First-principles data

an antipolar o-HfO₂ (100) film (Pbca, freestanding, 6 cation layers thick) (indexed on a 10.0 × 5.2 × 5.0 Å cell, with 1 H2O taken up on each face per 26 Å² cell) was studied in one-shot HSE06 on r²SCAN+rVV10 orbitals and geometries (remark: not checked against measurements; sensitive to the arrangement of H; the k-mesh can miss a band edge), where its electron affinity (from the bulk band edge, mean of both faces) equals 1.65 eV.

Within HSE06 on r²SCAN+rVV10 geometries, a free-standing ZrO₂ slab (parent phase: monoclinic P21/c, orientation: (100), cation layers: 6) (bare) (remark: not checked against measurements; the k-mesh can miss a band edge) is found to have an electron affinity (from the bulk band edge, mean of both faces) of 3.30 eV.

the 8-cation-layer α-Al₂O₃(0001) slab (corundum, R3̄c) in vacuum (indexed on a 4.8 × 4.8 × 13.0 Å cell, with 1 × (O replaced by NH) on each face per 20 Å² cell) was studied in one-shot HSE06 on r²SCAN+rVV10 orbitals and geometries (remark: not checked against measurements; sensitive to the arrangement of H; the k-mesh can miss a band edge), where its electron affinity (from the bulk band edge, mean of both faces) equals -0.96 eV.

Within one-shot HSE06 on r²SCAN+rVV10 orbitals and geometries, a Pca2_1 Hf₀.₅Zr₀.₅O₂ (111) slab in vacuum (5 cation layers) (polar axis c, Hf and Zr in alternate planes, with 1 × (O²⁻ added on the positive face and O²⁻ taken off on the negative face) per 45 Å² cell) (remark: not checked against measurements; it may have no barrier to the lower form; only metastable; the k-mesh can miss a band edge) is found to have an electron affinity (from the bulk band edge, polarization's positive face) of 3.56 eV and an electron affinity (from the bulk band edge, polarization's negative face) of 0.61 eV.

Within one-shot HSE06 on r²SCAN+rVV10 orbitals and geometries, an unsupported orthorhombic TiO₂(001) film (α-PbO₂ type, Pbcn, 7 cation layers) (indexed on a 4.5 × 5.5 × 4.9 Å cell, bare) (remark: not checked against measurements; one-shot gaps come out too wide in this compound; the k-mesh can miss a band edge) is found to have an electron affinity (from the bulk band edge, mean of both faces) of 3.49 eV.

a free-standing (11-20) film of 10 cation layers cut from wurtzite (P63mc) GaN (with 4 H2O taken up on each face per 29 Å² cell) was studied in one-shot HSE06 on r²SCAN+rVV10 orbitals and geometries (remark: not checked against measurements; some molecules are loosely bound and turn easily; sensitive to the arrangement of H; the k-mesh can miss a band edge), where its electron affinity (from the bulk band edge, mean of both faces) equals 2.84 eV.

a free-standing (101) film of 6 cation layers cut from rutile (P42/mnm) SnO2 (at -2% biaxial strain, bare) was studied in one-shot HSE06 on r²SCAN+rVV10 orbitals and geometries (remark: not checked against measurements; a one-shot gap may be too wide; the k-mesh can miss a band edge), where its electron affinity (from the bulk band edge, mean of both faces) equals 5.67 eV.

an unsupported MgO(100) film (NaCl structure, Fm-3m, 7 cation layers) (3×3 cell, bare) was studied in one-shot HSE06 on r²SCAN+rVV10 orbitals and geometries (remark: not checked against measurements; the k-mesh can miss a band edge), where its electron affinity (from the bulk band edge, mean of both faces) equals -0.36 eV.

a β-Ga₂O₃ film (C2/m phase, (100) orientation, free-standing, 6 cation layers) (indexed on a 12.2 × 3.0 × 5.8 Å cell, 2×1 cell, with 2 HCl taken up on each face per 35 Å² cell) was studied in r²SCAN+rVV10 (remark: not checked against measurements; sensitive to the arrangement of H; the k-mesh can miss a band edge), where its electron affinity (from the bulk band edge, mean of both faces) equals 4.96 eV.